DFT results

[GFN1-xTB (tight binding)] indium gallium aluminum phosphide InGa₂Al₃P₆ (Pm, monoclinic), biaxially strained by +1% in the (010) plane: strain energy = 1.775 meV per atom, average in-plane normal stress (+ tensile, − compressive) = 1.287 GPa
[PBEsol] L12 ScPt₃: electronic DOS in a window of about ±0.2 eV centered on the Fermi energy = 0.681 states/eV per atom, mean Fermi speed = 3.930 10⁵ m/s, polycrystalline shear modulus in the Voigt-Reuss-Hill approximation = 108.9 GPa, isotropic Young's modulus in the Voigt–Reuss–Hill (VRH) scheme = 281.8 GPa, c11 = 334.2 GPa, c12 = 174.5 GPa
[rVV10] niobium phosphide Nb₅P₆ (P6₃/mcm, hexagonal): V/N = 18 A^3/atom
[HSE06] ordered GeS₀.₅Te₀.₅ (Pm, monoclinic), +1.6% biaxial strain in (100), no Poisson relaxation: computed Eg^dir = 0.686 eV